Computed values

At the HSE level, interstitial Ni in 3C-SiC [F-43m] shows a d_min(Ni–C), q = +1 of 1.93 Å and a d_min(Ni–C), q = 0 of 1.98 Å.
According to r²SCAN, Si-substituted Pca2₁ Hf0.5Zr0.5O2, 6.25% of cation sites ((001) layer, -2% biaxial strain, one quasi-random Hf15Zr15Si2O64 structure, lowest polarization-inversion path found with no constraint on the path, 32 formula units) (remark: not checked against measurements; the path passes a structure below both polar states) has an energy barrier to polarisation reversal, ΔEb of 3.2 meV per formula unit.
According to ωB97X-D3(BJ), the WO2Cl + SiH3Cl abstraction channel of the gas-phase WO2Cl2 + SiH3 reaction has a R_W–Cl (reacting bond in reactant 1) of 2.25 Å, a Mayer bond order of the reacting W-Cl bond in the first reactant of 1.09 and a Hirshfeld partial charge on the W atom of the first reactant of 0.78 e.
According to r²SCAN, a Ga atom (bonded to 5 O; 3.59 Å from the defect) at an O vacancy holding two H (charge +2; as one H on metal and a hydroxyl; the missing O was bonded to 1 Ga and 3 Zn; nearest metals Zn at 1.8 Å, Zn at 1.9 Å, Zn at 2.7 Å, Ga at 3.1 Å and In at 3.4 Å) in amorphous InGaZnO4 (remark: not checked against measurements; a learned potential made the glass; without the cell's charged background, about 0.2 eV higher per unit of positive charge; with the core hole its sign may differ) has a ΔEB(Ga 1s, initial state) with respect to the pristine-film Ga average of 0.02 eV and a ΔEB(Ga 1s, initial state) with respect to the same site in the defect-free cell of 0.14 eV.